At the DFT-r2SCAN level, CrRh₆In₅ [No. 65] shows a largest spin moment within a sphere of 3.41 μB.
At the r2SCAN+rVV10 level, CsRb₂Ge₂Cl₇ [No. 12] shows an electrons per atom (filled shells, Ge 4p) of 1.6, an electrons per atom (filled shells, Cl 3p) of 5.5 and a band centre from the valence band top (filled shells, Cl 3p) of -3.51 eV.